First-principles data

Task: estimate the r2SCAN+rVV10 result for the (001) face of Bi2FeMoO7 (space group Cc) (remark: may be polar).
Answer: γ_surf 0.83 J/m²

Task: estimate the r2SCAN+rVV10 result for WNiP2 (space group P21/m) (no spin).
Answer: E_f -0.45 eV atom⁻¹

Q: What does HSE06 give for luzonite-type In0.25Ga0.75P (space group P-43m)?
A: The theoretical lowest direct bandgap is 2.05 eV.

Q: What does r2SCAN+DMFT at 600 K give for CaTi2O4 (space group Pmmn) (double counting: following, bands: r2scan, kelvin: 600)?
A: The fractional character of one magnetic ion type at the poorer band-gap edge from DMFT is 0.00 %.

Q: What does r2SCAN give for Zr3Ta2Ga2Si (space group Cmcm)?
A: The cell volume per atom is 18.4 Å^3/atom.

Q: What does r2SCAN give for Fe2OsAl (space group Imma)?
A: The bulk modulus is 207 GPa.

Task: estimate the r2SCAN+rVV10 result for ordered Hg0.5Zn0.5As2 (space group Pc).
Answer: bulk modulus 58 GPa

Task: estimate the r2SCAN+U result for the (211) face of KCuNiF6 (space group F-43m) (remark: may be polar).
Answer: γ_surf 0.86 J/m²

Task: estimate the r2SCAN result for Zr3GeO8 (space group I-42m).
Answer: magnetization M 0.00 μB per atom

Q: What does PBEsol+DMFT at 600 K, paramagnetic give for Ba2CrS4 (space group Pnma) (double counting: following, bands: pbesol, kelvin: 600)?
A: The DMFT band gap in the paramagnetic phase is 0.3 eV, the maximum persistent local moment μ_loc (one Cartesian component, paramagnetic DMFT) is 2.01 Bohr magnetons and the largest equal-time local moment ⟨m_z²⟩^(1/2) from dynamical mean-field theory (DMFT) is 2.49 Bohr magnetons.

Task: estimate the r2SCAN result for ScGaO (space group R-3m).
Answer: density 4.61 g/cm^3, E_hull (compound itself excluded from the hull) 194 meV/atom, E_coh 5.41 eV atom⁻¹ and electronic density of states at the Fermi level N(E_F) 0.09 per eV per atom

Task: estimate the r2SCAN+rVV10 result for Sn2Sb2O5 (space group P21/c).
Answer: density 6.76 g/cm^3, E_hull (compound itself excluded from the hull) 55 meV/atom, E_coh 4.49 eV atom⁻¹ and electronic density of states at the Fermi level N(E_F) 0.05 per eV per atom

Q: What does r2SCAN+U give for Au5VO4 (space group P-1)?
A: The cell volume per atom is 16.7 Å^3/atom.

Q: What does r2SCAN give for the (2-1-13) face of BaCa2(AsO4)2 (space group R-3)?
A: The γ_surf is 0.79 J/m².

Task: estimate the r2SCAN+U result for AuHfTiO5 (space group P-1).
Answer: cell volume per atom 12.8 Å^3/atom

Task: estimate the r2SCAN+U result for Ga3VO6 (space group R3).
Answer: cell volume per atom 9.8 Å^3/atom